Computed values

MACE-MPA-0+D3(BJ) (machine-learned potential) run on SnLaTe3 [P-31m, No. 162] finished: shear modulus (Hill average) = 13.44 GPa, Young's modulus (Hill average) = 34.46 GPa, elastic constant C11 = 58.23 GPa, elastic constant C12 = 18.62 GPa, elastic constant C13 = 15.53 GPa, elastic constant C33 = 31.96 GPa
SevenNet-l3i5 (machine-learned potential) run on Sn3Ge12Si [R3m, No. 160] finished: shear modulus (Hill average) = 21.58 GPa, Young's modulus (Hill average) = 57.22 GPa, elastic constant C11 = 84.67 GPa, elastic constant C12 = 40.40 GPa, elastic constant C13 = 38.63 GPa, elastic constant C33 = 87.53 GPa
GFN1-xTB (tight binding) run on AlGa4In3N8 [Pm, No. 6] finished: shear modulus (Hill average) = 39.62 GPa, Young's modulus (Hill average) = 103.5 GPa, Poisson's ratio (Hill average) = 0.306, Vickers hardness (empirical estimate) = 5.982 GPa, longitudinal speed of sound in a polycrystal = 5.071 km/s, transverse speed of sound in a polycrystal = 2.679 km/s
GGA-PBEsol run on AlGa3BN5 [R3m, No. 160] (remark: doubtful: the cell is unstable against strain in DFT) finished: shear modulus (Hill average) = 60.06 GPa, Young's modulus (Hill average) = 164.4 GPa, elastic constant C11 = 268.5 GPa, elastic constant C12 = 226.0 GPa, elastic constant C13 = 102.0 GPa, elastic constant C33 = 486.2 GPa
MACE-MPA-0 (machine-learned potential) run on PdVSi [Pnma, No. 62] finished: shear modulus (Hill average) = 79.29 GPa, Young's modulus (Hill average) = 208.2 GPa, Poisson's ratio (Hill average) = 0.313, longitudinal speed of sound in a polycrystal = 6.256 km/s, transverse speed of sound in a polycrystal = 3.264 km/s, elastic Debye temperature = 453.4 K
SevenNet-0+D3(BJ) (machine-learned potential) run on Ga4TeSe3 [R3m, No. 160] finished: shear modulus (Hill average) = 15.07 GPa, Young's modulus (Hill average) = 38.69 GPa, highest zone-centre vibration of the computed cell = 277.6 cm⁻¹, energy relative to the Pm order = -7.894 meV/atom, Poisson's ratio (Hill average) = 0.284
SevenNet-l3i5 (machine-learned potential) run on VLuPO [Pmma, No. 51] finished: shear modulus (Hill average) = 35.44 GPa, Young's modulus (Hill average) = 95.98 GPa, highest zone-centre vibration of the computed cell = 646.9 cm⁻¹, Poisson's ratio (Hill average) = 0.354, longitudinal speed of sound in a polycrystal = 4.764 km/s, transverse speed of sound in a polycrystal = 2.264 km/s
EAM (force field) run on Al5Ni4Co [P3m1, No. 156] (remark: doubtful: it relaxed to a cell whose proportions differ from the given one's by over 8%) finished: shear modulus (Hill average) = 31.47 GPa, Young's modulus (Hill average) = 81.89 GPa, elastic constant C11 = 108.2 GPa, elastic constant C12 = 53.35 GPa, elastic constant C13 = 40.28 GPa, elastic constant C33 = 133.6 GPa
PET-MAD-S 1.6 (machine-learned potential) run on Zr3HfSi2C6 [P3m1, No. 156] finished: shear modulus (Hill average) = 65.55 GPa, Young's modulus (Hill average) = 172.7 GPa, elastic constant C11 = 249.0 GPa, elastic constant C12 = 102.8 GPa, elastic constant C13 = 104.9 GPa, elastic constant C33 = 299.6 GPa
MACE-MPA-0+D3(BJ) (machine-learned potential) run on Ge2HfSiO8 [Pmmm, No. 47] finished: shear modulus (Hill average) = 124.7 GPa, Young's modulus (Hill average) = 315.9 GPa, Poisson's ratio (Hill average) = 0.266, longitudinal speed of sound in a polycrystal = 7.629 km/s, transverse speed of sound in a polycrystal = 4.306 km/s, elastic Debye temperature = 664.8 K
MACE-MPA-0 (machine-learned potential) run on Au2Ca2AsSb [P3m1, No. 156] finished: shear modulus (Hill average) = 24.65 GPa, Young's modulus (Hill average) = 63.51 GPa, elastic constant C11 = 118.5 GPa, elastic constant C12 = 65.42 GPa, elastic constant C13 = 30.33 GPa, elastic constant C33 = 42.97 GPa
EAM (force field) run on Ag2Cu3Pt2 [R3m, No. 160] finished: shear modulus (Hill average) = 45.16 GPa, Young's modulus (Hill average) = 123.2 GPa, elastic constant C11 = 242.4 GPa, elastic constant C12 = 129.6 GPa, elastic constant C13 = 98.34 GPa, elastic constant C33 = 223.5 GPa
GGA-PBEsol run on AlInPSb [P3m1, No. 156] finished: shear modulus (Hill average) = 28.46 GPa, Young's modulus (Hill average) = 73.49 GPa, elastic constant C11 = 100.2 GPa, elastic constant C12 = 42.15 GPa, elastic constant C13 = 30.53 GPa, elastic constant C33 = 121.6 GPa
r²SCAN run on ScCsS2 [P6_3/mmc, No. 194] finished: shear modulus (Hill average) = 30.78 GPa, Young's modulus (Hill average) = 76.73 GPa, elastic constant C11 = 90.67 GPa, elastic constant C12 = 30.47 GPa, elastic constant C13 = 25.97 GPa
rev-vdW-DF2 run on CoTeBr [P21/m] finished: shear modulus (Hill average) = 19.88 GPa, Young's modulus (Hill average) = 50.26 GPa, Poisson's ratio (Hill average) = 0.264
rigid-ion Morse (force field) run on BaSn2O5 [C2/m] finished: shear modulus (Hill average) = 54.06 GPa, Young's modulus (Hill average) = 135.4 GPa, Poisson's ratio (Hill average) = 0.252, longitudinal speed of sound in a polycrystal = 5.050 km/s, transverse speed of sound in a polycrystal = 2.906 km/s, elastic Debye temperature = 391.8 K
GGA-PBEsol run on Pb4Po3Te [Pm-3m, No. 221] finished: shear modulus (Hill average) = 25.18 GPa, Young's modulus (Hill average) = 63.21 GPa, elastic constant C11 = 120.0 GPa, elastic constant C12 = 4.63 GPa, elastic constant C44 = 13.35 GPa
PET-OMAD-S (machine-learned potential) run on V2SiGe [Pmmm, No. 47] finished: shear modulus (Hill average) = 73.87 GPa, Young's modulus (Hill average) = 193.6 GPa, Poisson's ratio (Hill average) = 0.311, longitudinal speed of sound in a polycrystal = 6.516 km/s, transverse speed of sound in a polycrystal = 3.415 km/s, elastic Debye temperature = 480.2 K
EAM (force field) run on Cu2Ag [I4/mmm] finished: shear modulus (Hill average) = 25.15 GPa, Young's modulus (Hill average) = 70.47 GPa, elastic constant C11 = 143.7 GPa, elastic constant C12 = 94.58 GPa, elastic constant C13 = 116.4 GPa, elastic constant C33 = 123.5 GPa
MACE-MPA-0 (machine-learned potential) run on CaAuLi3 [I4mm] finished: shear modulus (Hill average) = 9.90 GPa, Young's modulus (Hill average) = 25.67 GPa, elastic constant C11 = 35.21 GPa, elastic constant C12 = 25.42 GPa, elastic constant C13 = 14.24 GPa, elastic constant C33 = 22.55 GPa
SevenNet-0+D3(BJ) (machine-learned potential) run on Sr3TaN3 [Cmcm] finished: shear modulus (Hill average) = 31.19 GPa, Young's modulus (Hill average) = 81.94 GPa, Poisson's ratio (Hill average) = 0.314, longitudinal speed of sound in a polycrystal = 4.402 km/s, transverse speed of sound in a polycrystal = 2.294 km/s, elastic Debye temperature = 284.2 K
GGA-PBEsol run on LaCaNaBr6 [P3, No. 143] finished: shear modulus (Hill average) = 15.14 GPa, Young's modulus (Hill average) = 39.75 GPa, elastic constant C11 = 51.64 GPa, elastic constant C12 = 23.04 GPa, elastic constant C13 = 30.26 GPa
MACE-MPA-0 (machine-learned potential) run on Ni2Ir2GeSi [P4mm, No. 99] finished: shear modulus (Hill average) = 50.23 GPa, Young's modulus (Hill average) = 140.1 GPa, elastic constant C11 = 277.7 GPa, elastic constant C12 = 220.4 GPa, elastic constant C13 = 163.8 GPa, elastic constant C33 = 349.8 GPa
PET-OMat-S (machine-learned potential) run on MnFe6Ni [Pmm2] finished: shear modulus (Hill average) = 73.64 GPa, Young's modulus (Hill average) = 185.3 GPa, Poisson's ratio (Hill average) = 0.258, longitudinal speed of sound in a polycrystal = 5.269 km/s, transverse speed of sound in a polycrystal = 3.009 km/s, elastic Debye temperature = 441.6 K